DFT results

According to DFT (PBEsol), Mg4Zn4Te7Se (Pm) (remark: doubtful: it includes the strain energy of another functional's geometry) has an energy of mixing from MgZnSe2 and MgZnTe2 in the P3m1 structure of 24.36 meV/atom.